Simulation summary

[r2SCAN+U] CsLiNi12Sb2O18 in C2/m: incompressibility = 94 GPa
[r²SCAN] Pd4Sb in No. 12: crystallographic density D_x = 11.30 g/cm3, cohesive energy of the solid = 4.11 eV atom⁻¹, N(E_F) = 0.376 per eV per atom